Calculations on the (110) surface plane of PtIr₅ (P4/mmm) (3.8 Å thick layer) with HSE06 yield a calculated energy gap of 0.00 eV.